Calculations on InGaSb2 in P3m1 with GGA-PBEsol yield a lattice constant a of 4.447 Å, a lattice constant c of 7.346 Å, a density of 5.650 g/cm³, a mean distance to the nearest neighbour of 2.695 Å and a shortest distance between two atoms of 2.655 Å.
With GGA-PBEsol, we obtain for IrMoO5 in Amm2 a lattice constant a of 3.748 Å, a lattice constant b of 3.900 Å, a lattice constant c of 12.32 Å, a density of 6.792 g/cm³, a mean distance to the nearest neighbour of 1.880 Å and a shortest distance between two atoms of 1.776 Å.
Calculations on Ni3Cu3Sb2 in P-4m2 with GGA-PBEsol yield a lattice constant a of 3.737 Å and a lattice constant c of 7.547 Å.
Calculations on a Nb_Sn center (site 3 of 4) in triclinic ordered SnS1.5Se0.5 in P1, triclinic (1 in every 8 substituted) with PBE+D3(BJ) yield a lattice constant a of 3.706 Å, a lattice constant b of 6.411 Å, a lattice constant c of 12.25 Å, a mean distance from the doped site to its 6 nearest neighbours of 2.502 Å and a change in volume per atom of -0.816 %.
With GGA-PBE, we obtain for rhombohedral AuAg in R-3m, rhombohedral a lattice constant a of 2.930 Å and a lattice constant c of 14.49 Å.
Calculations on zinc substituting for boron in cristobalite-like boron phosphate (x_Zn = 20%) with r2SCAN meta-GGA yield a lattice constant a of 4.515 Å, a lattice constant c of 6.743 Å, a mean distance from the doped site to its 4 nearest neighbours of 1.872 Å and a change in volume per atom of 8.780 %.
With GGA-PBEsol, we obtain for a Ge_Si center (next to 4 Pd, 4 Si and 3 Ti) in orthorhombic TiPdSi2 in Pmn21, orthorhombic (1 in every 16 substituted) a lattice constant a of 3.917 Å, a lattice constant b of 5.743 Å, a lattice constant c of 5.053 Å, a mean distance from the doped site to its 11 nearest neighbours of 2.698 Å and a change in volume per atom of 0.673 %.
Calculations on orthorhombic AgCd2AlTe4 in Amm2, orthorhombic with r2SCAN meta-GGA yield a lattice constant a of 9.050 Å, a lattice constant b of 8.991 Å and a lattice constant c of 12.99 Å.
Calculations on a Cd_Al center (next to 1 As and 3 P) in monoclinic ordered AlP0.5As0.5 in Cm, monoclinic (biaxially strained by -3.6% in the (11-20) plane ({110} in cubic notation), substituted fraction 1/18) with GGA-PBEsol yield a lattice constant a of 6.581 Å, a lattice constant b of 4.087 Å, a lattice constant c of 6.583 Å, a mean distance from the doped site to its 4 nearest neighbours of 2.513 Å and a change in volume per atom of 0.950 %.
With PBE+D3(BJ), we obtain for trigonal W2Mo2S3Se5 in P3m1, trigonal a lattice constant a of 3.228 Å and a lattice constant c of 24.96 Å.
Calculations on an In_Ga center in a sheet of gallium monosulfide (1 in every 18 substituted) with GGA-PBE yield a lattice constant a of 3.660 Å, a height between the outermost atoms of 4.814 Å, a mean distance from the doped site to its 4 nearest neighbours of 2.547 Å and a change in area per atom of 0.767 %.
With GGA-PBEsol, we obtain for trigonal Pt2Al3 in P-3m1, trigonal a lattice constant a of 4.200 Å, a lattice constant c of 5.184 Å, a density of 9.879 g/cm³, a mean distance to the nearest neighbour of 2.513 Å and a shortest distance between two atoms of 2.499 Å. As measured, it has a = 4.208, c = 5.172 Å (Ni2Al3 type). As measured, Pt2Al3 (phase not stated) has a density of 9.862 g/cm³ (phase stable below 1794 K, X-ray).
Calculations on a S_Sb center (site 5 of 5) in monoclinic ordered In0.2Al0.8Sb in Cm, monoclinic (1 in every 15 substituted) with r2SCAN meta-GGA yield a lattice constant a of 7.606 Å, a lattice constant b of 4.387 Å, a lattice constant c of 18.27 Å, a mean distance from the doped site to its 4 nearest neighbours of 2.589 Å and a change in volume per atom of -1.298 %.
With GGA-PBEsol, we obtain for a N_C center (site 3 of 6) in trigonal SnSi5C6 in P3m1, trigonal (dopant: N, 5.56%) a lattice constant a of 3.156 Å, a lattice constant c of 15.53 Å, a mean distance from the doped site to its 4 nearest neighbours of 1.930 Å and a change in volume per atom of -0.582 %.
Calculations on trigonal HfSTe in P3m1, trigonal with PBE+D3(BJ) yield a lattice constant a of 3.737 Å, a lattice constant c of 6.230 Å, a density of 7.452 g/cm³, a mean distance to the nearest neighbour of 2.651 Å and a mean spacing of the layers of 6.230 Å.
Calculations on a Ga_Si center in trigonal ZnSiSb2 in P3m1, trigonal (dopant: Ga, 25%) with GGA-PBE yield a lattice constant a of 4.296 Å, a lattice constant c of 7.175 Å, a mean distance from the doped site to its 4 nearest neighbours of 2.711 Å and a change in volume per atom of 0.164 %.